According to GGA-PBE, Ta3Hf4TiSi8 (Pmm2) (remark: doubtful: the cell and its end members may not have kept one structure) has an energy of mixing from Ta3Ti5Si8 and Ta3Hf5Si8 in the Pmm2 structure of 4.209 meV/atom.